First-principles data

At the r2SCAN molecular dynamics level, the recoil ejection of SiF from the surface of β-phase Si$_{3}$N$_{4}$(0001) with F at 6.0 per nm² and NH at 6.0 per nm² (kick 50° from the outward normal at a random open azimuth to the group SiF as a whole, which has 3 Si-N bonds to the surface and whose Si lies 1.28 Å below the highest atom, 1.50 nm² cell at 0 K, one trajectory after a recoil of 27.73 eV) shows a surface-normal KE of SiF at 89.52 fs of 1.60 eV.